formula	case	theory	remark	ΔE_B(O 1s, initial state) with respect to the pristine-film O average [eV]	change in the atom's initial-state O 1s binding energy on introducing the defect [eV]
amorphous InGaZnO4	O atom (bonded to 1 Ga and 3 Zn; 2.84 Å from the defect) at an O vacancy holding one H (charge +1; as H on metal; the missing O was bonded to 3 In and 1 Ga; nearest metals In at 2.1 Å, In at 2.2 Å, Ga at 2.3 Å, In at 2.3 Å and Ga at 3.3 Å)	r2SCAN	not checked against measurements; a learned potential made the glass; without the cell's charged background, about 0.2 eV higher per unit of positive charge; with the core hole its sign may differ	0.33	-0.13